Simulation summary

| crystal | symmetry | case | theory | remark | result |
|---|---|---|---|---|---|
| one H₂O impurity, intact or dissociated to a hydroxyl pair, in a-Ga-Zn-O (Ga:Zn = 2:1) | - | at a site beside a void where it rests at charge 0 as a whole molecule, with O bonded to Zn at 2.05 Å | HISS | a learned potential made the glass; not checked against measurements, and a related check on crystals missed; one site in one model | energy of two hydroxyls relative to the intact molecule 0.25 eV |
| rutile (titanium dioxide) | - | (F_O–F_O) defect complex, charge +1, spin 1/2, about C1 symmetry, nucleus: F with 3 Ti at 2.12 to 2.14 Å, part of the defect, 6.78 Å from the atom with the most spin | r²SCAN on HSE06 geometries | this charge is never the stable one; in a test radical the isotropic part was over 25% off the all-electron value | a_iso(¹⁹F) -0.05 MHz; anisotropic hf coupling A_aniso of ¹⁹F (A∥ = A_iso + 2A_aniso) 0.16 MHz |
| (2×1)-reconstructed Ge(100) with one H on every dimer atom after H→Br exchange of 3.1 per nm² | - | 1.28 nm² supercell | r²SCAN+rVV10 | from a provisional projection | average ICOHP of the Br-Ge bonds for added Br coordinated to 1 Ge -5.64 eV; mean Br-Ge bond order (ICOBI) for added Br bonded to 1 Ge 0.90 |
| amorphous oxide with a metal composition of In:Ga:Zn = 10:1:1 | - | O atom (of a hydroxyl; neighbours In at 2.16 Å (which has 6 O), In at 2.22 Å (5 O), In at 2.46 Å (6 O); H at 0.970 Å; 0.97 Å from the defect) at interstitial H (charge +1; as a hydroxyl; nearest metals In at 2.5 Å, In at 2.6 Å, In at 2.6 Å, In at 2.8 Å and In at 3.1 Å) | LAK on r²SCAN geometries | such values missed their lab check; a learned potential made the glass; includes a lasting rearrangement of the glass | C_Q (e²qQ/h) of ¹⁷O -6.11 MHz; ηQ 0.23 |
| interstitial H near the Al2O3–InAs(001) interface (In-terminated InAs) | - | 0.1 Å into the amorphous Al2O3 from interface 2, the lower cation-terminated (001) face of InAs against Al2O3, bonded to 1 O at charge +1, bonded to 1 O at charge -1 | HSE06 | one site in one model | M_tot (spin) for charge state +1 0.00 μB; closest-neighbor bond length of the H atom, to O, charge state +1 0.965 angstrom; IAO atomic charge of H for the defect in charge state +1 0.37 e |
| short-circuited capacitor of tetragonal P4mm PbZr0.5Ti0.5O3(001) with TiC(001) electrodes | - | 17 cation planes thick, ending in PbO, ordered alloy, rock-salt TiC strained to fit the film, abrupt single-domain model | PBEsol with a finer k-mesh on r²SCAN+rVV10 geometries | the same calculation in HSE06 missed its lab check; the electrode is strained by up to 7.7%; a band edge is near the Fermi level in r2SCAN+rVV10, so carriers may spill into the film | electron barrier Φe at the interface with negative bound polarization charge 1.34 eV; Φn (P pointing toward the interface) 0.02 eV; depth of the valence-band maximum below the electrode Fermi level (P away from the interface) 1.08 eV; hole SBH at the interface on the head side of the polarization vector 2.40 eV |
| amorphous In-Zn mixed oxide with a molar In-to-Zn ratio of 2:1 | - | O atom (bonded to 3 In and 1 Zn; 3.84 Å from the defect) at interstitial H (charge -1; as a hydroxyl; nearest metals Zn at 2.5 Å, Zn at 2.6 Å, Zn at 2.6 Å, In at 2.7 Å and In at 2.8 Å) | LAK on r²SCAN geometries | such values missed their lab check; a learned potential made the glass; it may ionize in a larger cell; metals trap two of the electrons, and in HSE06 such forms are almost never as stable as charge +1 | C_Q (e²qQ/h) of ¹⁷O -1.68 MHz |
| near-interface Ge dangling bond backed by three Ge, HfO2 on Ge(001) | - | 0.7 Å into the Ge from interface 2, the lower (001) face of Ge against HfO2, total charge 0, reaction: Ge• + HF → Ge-F + H | r²SCAN+rVV10 | one path at one site in one model; the released atom ends up bonded, not free; not checked against measurements | forward energy barrier 0.06 eV |
| θ-aluminum oxide | - | (V_O–Mg_Al) defect complex, charge 0, spin 1/2, on the O site with 3 Al at a mean 1.83 Å and the Al site with 6 O at a mean 1.93 Å, about C1 symmetry, nucleus: O with 3 Al at 1.80 to 1.95 Å and 1 Mg at 2.10 Å, 4.24 Å from the atom with the most spin | DD-PBE0 on HSE06 geometries | this charge is never the stable one | a_iso(¹⁷O) -15.1 MHz; ¹⁷O anisotropic HFCC A_aniso (A∥ = A_iso + 2A_aniso) -2.43 MHz; oxygen-17 quadrupole coupling constant (QCC) -2.18 MHz; spin-up minus spin-down electron count in the atom's Voronoi cell 0.017 electrons |
| OSG (SiCOH) with one methyl group per three Si atoms (modeled as Si30C10O55H30) | - | reaction Si-O + CH3OH → Si-OCH3 + H-O of one molecule with one Si-O bond, scissile bond 1.63 Å, one site picked for low product energy, Si reaction center bound to 3 O and 1 C, departing O bound to 2 Si at 151° from the scissile bond | rev-vdW-DF2 on r²SCAN+rVV10 geometries | the same calculation in r2SCAN+rVV10 missed its lab check on reaction energies; the glass is a bond-switching model | energy of the product minus that of the free molecule plus the empty glass -0.77 eV |
| dissociation of adsorbed Ta(CH3)(NH)Cl to adsorbed Ta(CH3)Cl and NH on N-terminated ε-TaN(10-11) | - | - | r²SCAN+rVV10//rev-vdW-DF2 | this method puts whole depositions too far uphill | reaction energy with each species adsorbed separately 0.56 eV |
| gas-phase ligand exchange Ru(dmpd)2 + AlCl3 → Ru(dmpd)Cl + Al(dmpd)Cl2 | - | dmpd: 2,4-dimethylpentadienyl | ωB97M-V//ωB97X-D3(BJ) | not checked against measurements | H(TS) − ΣH(isolated starting reactants) at 298 K for step 1 of 2 on the singlet path -26.6 kJ mol⁻¹ |
| amorphous oxide with a metal composition of In:Ga:Zn = 2:3:1 | - | O atom (neighbours Zn at 1.98 Å (which has 4 O), Ga at 2.04 Å (5 O), In at 2.12 Å (5 O), In at 2.25 Å (6 O); 5.03 Å from the defect) at an O vacancy holding one H (charge 0; as H on metal; the missing O was bonded to 1 In and 2 Ga; nearest metals Ga at 1.7 Å, In at 2.2 Å, Ga at 2.4 Å, Ga at 3.4 Å and Ga at 3.8 Å) | LAK on r²SCAN geometries | not checked against measurements; a learned potential made the glass; this form is never the stable one in HSE06 | one-third of the trace of the ¹⁷O hyperfine tensor -75.0 MHz; smallest-magnitude principal component of the oxygen-17 hyperfine interaction -62.0 MHz; intermediate-magnitude principal value of the ¹⁷O hyperfine tensor -62.0 MHz; largest-magnitude principal value of the ¹⁷O hyperfine tensor -102 MHz |
| bare β-Ga2O3 (010) surface | - | Cl atom (in CH3AlCl; bonded to Al, and to Ga of the surface) of reacted AlMe2Cl (split into CH3AlCl (on Ga and O) and CH3 (on Ga)), adsorbate coverage of 0.73 per nm² | PBEsol ΔSCF on r²SCAN+rVV10 geometries | not checked against measurements; the surface is metastable, as it has a lower form; other products may be lower | ΔEB(Cl 2p3/2) relative to gaseous Me2AlCl, Cl bonded to Al 0.45 eV |
| the reaction RhCl(CO)2* → Rh(CO)2* + Cl* on Si-terminated MnP-type RhSi(011) (axes b < a < c) precovered with 7.6 CH3 per nm² | - | 1.58 nm² cell | harmonic transition-state theory on r²SCAN+rVV10//rev-vdW-DF2 | the same calculation in rev-vdW-DF2 missed its lab check on clean surfaces' barriers; the surface itself rearranges; the layer rearranges into a higher form than its reference, and a lower one may exist; the barrier may be too high, as the path starts above the reactants' lowest state; the search may have missed a lower arrangement of the layer; may be too fast, as any rise to the separated fragments isn't counted | 200 °C forward rate constant, log10(k/s⁻¹) 7.2; 300 °C forward rate constant, log10(k/s⁻¹) 8.3; 400 °C forward rate constant, log10(k/s⁻¹) 9.1 |
| 4H-silicon carbide | - | (Sc_Si–P_Si) defect complex, 4H polytype, charge +1, spin 1/2, on the quasi-cubic site of Si and the quasi-cubic site of Si, about C1 symmetry, nucleus: P with 4 C at 1.75 to 1.83 Å, part of the defect, 5.14 Å from the atom with the most spin | PBEsol on HSE06 geometries | - | spin-up minus spin-down electron count in the atom's Voronoi cell 0.000 electrons |
| reaction Rh(acac)(CO)2(g) + 1/2 CH3OH(g) → Rh(s) + Hacac(g) + 1/2 HCHO(g) + 2 CO(g) | - | Hacac: acetylacetone (enol), acac: acetylacetonate | ωB97M(2) with measured sublimation enthalpies | the same calculation in ωB97M-V missed its lab check | ΔH(298 K) of reaction 1.08 eV |
| TiSi2(s) deposition via Ti(N(CH3)2)4(g) + 2 SiH3N(CH3)2(g) → TiSi2(s) + 4 HN(CH3)2(g) + 2 CH3NCH2(g) + 2 H2(g) | - | - | r²SCAN+rVV10//rev-vdW-DF2 | this method missed its lab check, putting depositions too far uphill | electronic energy of reaction 3.01 eV; Gibbs reaction energy at 200 °C, all gases at 1 bar each -0.21 eV; Gibbs reaction energy at 300 °C, all gases at 1 bar each -0.85 eV; Gibbs reaction energy at 400 °C, all gases at 1 bar each -1.50 eV |
| wurtzite aluminum nitride | No. 186 | Re_Al, total spin moment of 1 μB in the -1 charge state and 0 μB in the -2 charge state, with a metastable structure in the -1 charge state | DD-r²SCAN | a lower electronic state was found; such barriers missed their lab check, and real ones can be far lower | ΔEb for electron capture, q = -1 (classical, from potential energy curves along the configuration coordinate) 0.04 eV; Marcus barrier for electron capture in charge state -1 0.05 eV |
| extra Tl atom in FSG dielectric (SiOF) (7% F) | - | q = +1, mean over supercells | r²SCAN | the glass is a bond-switching model | Bader charge on the thallium (Tl) atom at the migration transition state 0.87 e; transition-state total magnetic moment for migration 0.0 μB; dNN(Tl) at the migration transition state 2.61 angstrom; strain energy of the amorphous host at the migration saddle point 0.75 eV |
| GaAs(110), with one OH on each top Ga and one H on each top As | - | etch step *Ga + *AsH + HCl(g) + H2O(g) → *Ga-Cl + *AsH-H + H2O(g) (HCl splitting its H-Cl bond over Ga and AsH, with H2O as the proton's relay), 1.35 nm² cell | rev-vdW-DF2//r²SCAN+rVV10 | not checked against measurements; the surface is metastable, as it has a lower form | pre-reaction coadsorption energy of both molecules, negative when bound -1.10 eV; energy of reaction between the separated reactants and the separated products -0.01 eV |
| a free-standing (011) film of 8 cation layers cut from polar orthorhombic (Pca21) Hf0.5Zr0.5O2 | - | polar axis c, Hf and Zr in alternate planes, with 4 H2O taken up on each face and 1 × (H⁺ taken off on the positive face and H⁺ added on the negative face) per 37 Å² cell | r²SCAN on r²SCAN+rVV10 geometries | not checked against measurements; the bare film is only metastable | H2O adsorption energy per cell relative to the bare film (negative = favorable) -10.436 eV |
| (100)-oriented Si0.5Ge0.5 with a 2×1 surface whose dimer atoms each carry one Cl | - | etch step (*Ge)2GeCl2 + HCl(g) → (*Ge)GeCl3 + *GeH (HCl breaking the Ge-Ge back bond; once the site has reacted with 1 HCl), initial d(Ge–Cl) = 2.17 and 2.18 Å, d(Ge–Ge) = 2.45 and 2.46 Å at the reacting Ge, 2.46 Å bond cleaved, 1.22 nm² supercell | HSE06-D3(BJ)//r²SCAN+rVV10 with a ωB97M-V cluster correction | r2SCAN+rVV10 missed its lab check on barriers; includes the strain of a crowded layer; one random arrangement of the alloy | E_act (adsorbed reactants → TS) 2.05 eV; TS energy relative to isolated reactants 1.87 eV; reverse barrier 2.03 eV; overall Ea (max. rise from any state to a later state) 2.05 eV |
| O vacancy near the interface of ZrO2/SiO2 on Si(001) | - | a-ZrO2, 0.1 Å from interface 3 = 2nd SiO2/ZrO2 interface, 1×Si, 2×Zr bonded | r²SCAN | one site in one model; a metastable level in HSE06; a lower structure may be missing; the same calculation in HSE06 missed its lab check | +2/+1 CTL with respect to the VBM of Si 0.75 eV |
| (001) face of silicon (2×1 structure, rest of the surface covered with H) | - | band of the Si-Ge stretch of GeH3 bonded to Si (mixed with the motion of the slab's own bonds; one mode per cell) at the reacting site after the step Ge2H6(g) → GeH3* + GeH3* (at the two atoms of one dimer (bare Si and bare Ge)), 2.4 nm² surface cell | PBEsol | not checked against measurements; the product may have lower forms; less sure, as it couples to atoms that were held | infrared intensity per cell for polarization perpendicular to the surface 0.0 km/mol |
| AlH(CH3)F(ads) → AlH(CH3)(ads) + F(ads) on RuAl(110) with mixed Al/Ru termination | - | - | harmonic transition-state theory on optB88-vdW//rev-vdW-DF2 | the same calculation in rev-vdW-DF2 missed its lab check on barriers | 200 °C forward rate constant, log10(k/s⁻¹) 8.2; 300 °C forward rate constant, log10(k/s⁻¹) 9.3; 400 °C forward rate constant, log10(k/s⁻¹) 10.0; log10 of the reverse rate coefficient in s⁻¹ per surface site at 300 °C, for unit coverages of the reacting species 13.1; log10 of the reactive sticking coefficient at 300 °C 0.0 |
| bare W(110) | - | surface W atom (bonded to H and 10 W, and to C of the adsorbate; level with the adsorbate-free surface's top heavy atom; one of 4 alike) beside the adsorbed product of the step AlMe2* → AlMe* + Me* (earlier: AlMe3 monomer dissociates at its bond to Me), coverage 0.88 per nm² | RPBE ΔSCF on r²SCAN+rVV10 geometries | its lab check passed, but had no case like this; the product may have lower forms | EB(W 4f7/2) (EF = 0, calibrated to one experimental line) 31.24 eV; W 4f7/2 binding energy shift relative to the substrate peak -0.15 eV |
| monoclinic Hf0.5Zr0.5O2 of space group P21/c doped with Y at a 6.25% cation-site fraction and H at a 3.12% anion-site fraction | - | cell and ions relaxed to zero stress, single Hf15Zr15Y2O62H2 SQS cell | r²SCAN | not checked against measurements | shortest axis of the pseudocubic unit cell 5.155 angstrom; intermediate pseudocubic lattice constant 5.202 angstrom; longest pseudocubic lattice constant 5.333 angstrom |
| Ta_4 cluster supported on a MoTe2 monolayer | - | lowest-energy isomer identified, without surface reaction | PBEsol | the same calculation in r2SCAN+rVV10 missed its lab check; rests on an intact structure that is metastable against reacting with the surface | cluster binding energy per atom vs. separated adatoms on the surface (positive = bound) 2.87 eV; binding energy of one atom to the rest of the adsorbed cluster, relative to an isolated adatom (positive if bound) 4.10 eV |
| amorphous oxide with a metal composition of In:Ga:Zn = 1:1:4 | - | In atom (bonded to 5 O; 2.99 Å from the defect) at an O vacancy (charge 0; the missing O was bonded to 1 In and 2 Zn; nearest metals Zn at 1.6 Å, Zn at 1.7 Å, In at 1.8 Å, Zn at 2.8 Å and In at 3.0 Å) | r²SCAN | not checked against measurements; a learned potential made the glass; with the core hole its sign may differ | initial-state chemical shift of the In 1s binding energy from its mean in the defect-free film -0.21 eV; initial-state ΔBE(In 1s) vs. the same atom without the defect -0.41 eV |
| α-cristobalite SiO2 (101) with silanol number αOH = 4.9 nm⁻² (single silanols) | - | F atom (in F4W; bonded to W; accepting an H bond from O; one of 2 alike) of the adsorbed product of the step O-H* + O-WF5* → (O)2WF4* + HF (earlier: WF6 binds at O-H and loses F as HF), adsorbate coverage of 0.61 per nm² | r²SCAN on r²SCAN+rVV10 geometries | the product may have lower forms; less sure, as electrons probably drifted into a level that the hole pulls down | F Bader charge (core-hole state, incl. hole charge) 0.04 e; ΔN_Bader of the adsorbate (core-hole state minus ground state, overestimates charge transfer) 0.27 |
| decomposition of surface-bound HCHO to surface-bound HCO and H on Mo(110) with 1.8 coadsorbed CH2CHCHCH2 per nm² | - | supercell area of 1.12 nm² | harmonic transition-state theory on r²SCAN+rVV10//rev-vdW-DF2 | the same calculation in rev-vdW-DF2 missed its lab check on clean surfaces' barriers; the layer has a lower arrangement that the search missed | 200 °C forward rate constant, log10(k/s⁻¹) 9.9; 300 °C forward rate constant, log10(k/s⁻¹) 10.5; 400 °C forward rate constant, log10(k/s⁻¹) 10.9; log10 of the reverse rate coefficient in s⁻¹ per surface site at 300 °C, for unit coverages of the reacting species 3.5 |